Simulation summary

the reaction TiCpCl3(g) + 7/2 SiH3N(CH3)2(g) → TiSi2(s) + CpH(g) + 7/2 CH3NCH2(g) + 3/2 SiCl2(g) + 13/2 H2(g)
functional: ωB97M-V with measured sublimation enthalpies and rev-vdW-DF2's formation energy of the solid
remark: this method missed its lab check
change in enthalpy on reaction, ΔH, at 298 K: 6.71 eV

low quartz (silica), fluorine–germanium defect pair (F_{i}–Ge_{Si}), lowest-energy structure taken separately for each charge
functional: DD-r2SCAN
remark: not checked against measurements
trace of the relaxation volume tensor for q = -1, E_F at the VBM: 24.9 Å^3
relaxation volume ΔV_rel of the -1 charge state, Fermi energy at the conduction band edge: 4.2 Å^3
rate of change of the formation energy with equibiaxial tensile strain in (001), charge -1, Fermi level at the top of the valence band: -146 meV/%
rate of change of the formation energy with uniaxial-stress tensile strain along [100], q = -1, Fermi energy at the valence band edge, lowest value over orientations: -75 meV/%
upper limit over orientations of the formation energy vs. tensile strain slope, uniaxial stress along [100], charge -1, Fermi energy at the valence band edge: -38 meV/%

gallium zinc oxide (amorphous, 1 Ga per 2 Zn), Ga atom (bonded to 4 O; 3.51 Å from the defect) at interstitial H (charge -1; as a hydroxyl; nearest metals Zn at 2.4 Å, Zn at 2.4 Å, Zn at 2.4 Å, Zn at 2.7 Å and Ga at 2.9 Å)
functional: r2SCAN
remark: such values missed their lab check; a learned potential made the glass; it may ionize in a larger cell; metals trap two of the electrons, and in HSE06 such forms are almost never as stable as charge +1; includes a lasting rearrangement of the glass
⁷¹Ga quadrupolar coupling constant C_Q: 15.6 MHz
electric field gradient asymmetry parameter: 0.87

single Cr atom adsorbed on Si(111) with a monolayer of Cl (one atop each top-layer Si atom)
functional: rev-vdW-DF2
remark: the same calculation in r2SCAN+rVV10 missed its lab check on metal adatoms; the adatom is metastable, as it's lower once it enters or rearranges the surface
adsorption energy relative to the free atom (negative = bound): -1.781 eV

Li/B co-substituted ZnO in the layered hexagonal phase, kept flat, with cation-site fractions of 8.33% and 8.33%, respectively, fully relaxed, single Zn40Li4B4O48 SQS
functional: r2SCAN+rVV10
effective number of nearest neighbors of O: 3.5
mean bond length around O: 1.858 Å

freestanding 1LG, one impact of a neutral 50 eV Ar atom, incident along the surface normal, impact point 0.1 Å from the centre of the widest gap among the topmost atoms, path 1.32 Å from one top C and 1.36 Å from another top C, substrate at 0 K
functional: r2SCAN molecular dynamics
remark: one trajectory, not a mean
Ar projectile depth at deepest penetration (from the topmost host atom, positive downward): 0.19 Å
r_min(projectile–C) over the trajectory: 1.71 Å
maximum C recoil energy in the slab: 4.67 eV

amorphous In-Ga-Zn-O (In:Ga:Zn = 1:3:6), O atom (bonded to 1 In and 3 Zn; 3.37 Å from the defect) at an O vacancy holding one H (charge -1; as H on metal; the missing O was bonded to 1 Ga and 3 Zn; nearest metals Ga at 1.8 Å, Zn at 2.0 Å, Zn at 2.0 Å, Zn at 2.6 Å and In at 3.3 Å)
functional: r2SCAN
remark: such values missed their lab check; a learned potential made the glass; it may ionize in a larger cell; metals trap two of the electrons, and in HSE06 such forms are almost never as stable as charge +1; the sign means little, as η is near 1
C_Q(¹⁷O): -1.42 MHz
electric field gradient asymmetry parameter: 0.94

free-standing ZrO2 slab (parent phase: polar orthorhombic Pca21, orientation: (100), cation layers: 6), 1 Ba_Zr (2nd cation layer) + 1 V_O per 1×2 cell, cell area 51 Å², clean slab, polar axis ∥ [001]
functional: r2SCAN+rVV10
remark: not checked against measurements; includes a lasting rearrangement of the host
⟨ECoN⟩ of Ba: 6.9
mean Ba bond distance: 2.620 Å
avg. Ba partial charge (Bader): 1.55 e
min. V_O–Ba spacing: 1.51 Å
average change in host bond vectors far from the dopant sites: 0.03 Å

fluorinated bixbyite Y2O3(111), with 3.1 F per nm², reaction Y* + 3 F* + 2 pyridine(g) → Y vacancy + YF3(py)2(g) (py = pyridine) at a top Y atom (originally bonded to 3 O and 3 F), 1.94 nm² cell
functional: rev-vdW-DF2//r2SCAN+rVV10
remark: not checked against measurements
ΔE_overall per atom removed: 5.43 eV

indium gallium oxide (amorphous, 1 In per 1 Ga), In atom (with a share of the trapped electrons; neighbours O at 2.02, 2.09 and 2.23 Å; nearest metal Ga at 2.69 Å; 1.57 Å from the defect) at an O vacancy holding one H (charge -1; as H on metal; the missing O was bonded to 3 In and 1 Ga; nearest metals In at 1.6 Å, Ga at 1.7 Å, In at 2.4 Å, In at 2.4 Å and Ga at 3.6 Å)
functional: r2SCAN
remark: such values missed their lab check, which had only other elements; a learned potential made the glass; metals trap two of the electrons, and in HSE06 such forms are almost never as stable as charge +1
¹¹⁵In quadrupolar coupling constant C_Q: 373 MHz
electric field gradient asymmetry parameter: 0.77

amorphous In-Zn oxide (In:Zn = 1:2), O atom (bonded to 1 In and 3 Zn at 1.90 to 2.08 Å), defect-free, quenched sample 6
functional: HSE06 on r2SCAN geometries
remark: such values missed their lab check; a learned potential made the glass
C_Q(¹⁷O): -2.60 MHz

Al dangling bond (backed by three N) with added OH near the interface of Si3N4 on the polar faces of Al0.25Ga0.75N, interface 1: metal-face Al0.25Ga0.75N(0001)/Si3N4, 0.7 Å into Al0.25Ga0.75N
functional: r2SCAN
remark: one site in one model; its depth differs with its charge; this method missed its lab check
oxygen-hydrogen bond length, charge state 0: 0.979 Å
harmonic O–H stretching wavenumber in charge state 0: 3343 cm^-1
O-H stretching-mode wavenumber including anharmonicity, charge state 0: 3035 cm^-1
harmonic O–D stretching frequency, charge state 0: 2434 cm^-1
anharmonic fundamental O–²H stretch wavenumber, charge state 0: 2272 cm^-1

Ga vacancy holding 3 added H near the Al2SiO5-on-GaN(0001) interface, 3.5 Å inside GaN from interface 1, Al2SiO5/GaN on the (0001) Ga face
functional: HSE06
remark: one site in one model; this method missed its lab check
isotropic part of the 14N hyperfine tensor at the atom with the largest spin, charge state +1: 29.4 MHz

4H-SiC (P63mc), Al on Si's site next to vanadium (V, which isn't a vacancy) on Si's site, 4H polytype, charge -1, spin 1/2, on the hexagonal site of Si and the quasi-cubic site of Si, about Cs symmetry, nucleus: V with 4 C at 1.92 to 1.98 Å, part of the defect and with the most spin
functional: HSE06
spin density integrated over the atom's Voronoi cell: 1.019 electrons
PAW-sphere s spin population of the atom: 0.009 electrons
p-projected spin magnetization within the atom's PAW sphere: 0.001 electrons
d-orbital spin population in the atom's PAW sphere: 0.994 electrons

YAG (YAG) (Ia-3d), cerium atom occupying an aluminum lattice site, 16a site, CN = 6 (O), d_avg = 1.92 Å
functional: G₀W₀@r2SCAN + r2SCAN relaxation energies
remark: less sure for a partly filled d or f shell; the host's gap may be too narrow; not converged with the cell's size; not checked against measurements
(+/0) donor level above the valence band: 4.21 eV

loss of one Cl ligand from Al(N(CH3)2)Cl2* to form Al(N(CH3)2)Cl* and Cl* on NiAl(100) with Al termination
functional: optB88-vdW//rev-vdW-DF2
remark: the same calculation in rev-vdW-DF2 missed its lab check
E_TS − E_IS, with the adsorbed reactant as initial state: 0.25 eV
transition-state level on the energy profile, with the gas-phase reactant as zero: -2.92 eV

β-silicon nitride, silver atom occupying a silicon lattice site, charge -2, spin 1/2, about Cs symmetry, nucleus: Si with 4 N at 1.67 to 1.74 Å, 3.06 Å from the atom with the most spin
functional: DD-PBE0 on HSE06 geometries
remark: the isotropic part lacks core polarization
Fermi-contact hyperfine coupling a for silicon-29: 6.32 MHz
axial component b of the ²⁹Si hyperfine tensor (A∥ = a + 2b): -1.98 MHz

hydroxylated hexagonal La2O3(0001) with a surface OH concentration of 10.0 × 10¹⁴ cm⁻², C atom (in C6H17HfN2O; bonded to 3 H and N; one of 2 alike) of the adsorbed product of the step O-Hf(NEtMe)3* + H2O → O-Hf(NEtMe)2(OH)* + HNEtMe (earlier: Hf(NEtMe)4 binds at O-H and loses NEtMe as HNEtMe), θ = 0.83 nm⁻²
functional: r2SCAN+rVV10
remark: one of several forms of this termination; the surface is metastable, as it has a lower form; the product may have lower forms
shortest C–H bond: 1.09 Å
max. C-H bond distance: 1.11 Å
C–N bond length: 1.44 Å
vertical offset Δz from the highest non-H atom of the pre-adsorption surface: 2.5 Å

monoclinic HfO2 (P21/c), C on O's site next to Zr on Hf's site, charge +3, spin 1/2, on the O site with 3 Hf at a mean 2.08 Å, about C1 symmetry, nucleus: Zr with 6 O at 2.01 to 2.22 Å and 1 C at 2.63 Å, part of the defect, 2.63 Å from the atom with the most spin
functional: HSE06
remark: the isotropic part is numerically unsure by about 3 MHz; the isotropic part lacks core polarization
⁹¹Zr hyperfine interaction tensor eigenvalue closest to zero: 2.14 MHz
A(⁹¹Zr) principal value (middle in magnitude): 4.11 MHz
⁹¹Zr hyperfine interaction tensor eigenvalue of greatest magnitude: 5.00 MHz

aqueous equilibrium [MoO(OH)3(H2O)] + NO3⁻ + H⁺ ⇌ [MoO(NO3)(OH)2(H2O)2], ligand, in any protonation state: nitrate
functional: PBE0-D3(BJ)/SMD//B3LYP-D4 with 12 explicit outer waters
remark: not checked against measurements, and ωB97M-V/SMD's mean absolute error on binding constants is 2.5 log units
base-10 logarithm of the equilibrium constant at 25 °C: -2.2

tetragonal SrTiO3(001), SrO-ended, hydroxylated and restructured, bearing OH bridged between two Sr as well as lattice OH, with 0.8 HF nm⁻² adsorbed, removal of one surface atom as H2O(g), surface unit cell of 1.21 nm²
functional: RPBE//r2SCAN+rVV10
remark: not checked against measurements; a rebuilt layer, which a real surface needn't reach; an upper bound
lowest-energy removal cost among the sites examined, any ligands taken off the surface: 0.50 eV

m-zirconia, yttrium–nitrogen defect pair (Y_{Zr}–N_{O}), charge +4, at a 3-fold site of O, C1 symmetry, local vibrational mode: the highest of 3, mainly a stretch of O-N
functional: PBEsol at r2SCAN's lattice
remark: its lab check passed, but had no case like this; the structure may be metastable in r2SCAN
harmonic vibrational wavenumber: 1322 cm^-1

AlP:Sn (F-43m, N_Sn = 7.6×10²⁰ cm⁻³, 3.12% of Al sites), neutral dopants arranged periodically, cell fixed to the undoped r2SCAN cell
functional: r2SCAN
remark: not checked against measurements
mean linear eigenstrain of the cell: 0.158 %
solute lattice expansion coefficient (linear strain per solute number density): 2.07 Å^3
calculated energy gap change attributable purely to doping-induced lattice strain: 0.008 eV

reaction Al(CH3)2Cl* → Al(CH3)2* + Cl* on Al-terminated Al3Ta(110) precovered with 3.6 N(CH3)2 per nm², 1.4 nm² surface supercell
functional: harmonic transition-state theory on RPBE//rev-vdW-DF2
remark: the layer rearranges into a higher form than its reference, and a lower one may exist; may be too fast, as any rise to the separated fragments isn't counted
log10(reaction probability per collision from the gas) at 300 °C, site blocking by the layer ignored: -20.0